First-principles data

According to r²SCAN+U, PbMnO(BO₃) [Pnma] has an average on-site harmonic force constant for lead of 116 N/m, an average on-site harmonic force constant for manganese of 334 N/m, an average on-site harmonic force constant for boron of 585 N/m and an average on-site harmonic force constant for oxygen of 281 N/m.
According to DFT (r2SCAN), TiTa3C4 [Pm-3m] has an average on-site harmonic force constant for titanium of 204 N/m, an average on-site harmonic force constant for tantalum of 252 N/m and an average on-site harmonic force constant for carbon of 261 N/m.